CeEuB8 [Cmmm] | r²SCAN | net magnetization: 0.0 μ_B/atom
YV₂Co₁₀ [Immm, #71] | r²SCAN | net magnetization: 1.1 μ_B/atom [measured: YV2Co10 (ThMn12 type, I4/mmm): saturation moment per atom = 0.553 μB (77 K)]
BaAg(SO₄)₂ [P-1, #2] | r²SCAN | net magnetization: 0.0 μ_B/atom
VPdPt [Cmcm, #63] | r²SCAN | net magnetization: 0.0 μ_B/atom
Li₆MnSe₄ [P6₃mc, #186] | r²SCAN | net magnetization: 0.0 μ_B/atom
EuHfF₇ [P2₁, #4] | r²SCAN | net magnetization: 0.7 μ_B/atom
Rb2PaU2S6 [C2/m] | r²SCAN+rVV10 | net magnetization: 0.6 μ_B/atom
MnFeIrAl [F-43m, #216] | r²SCAN | net magnetization: 0.0 μ_B/atom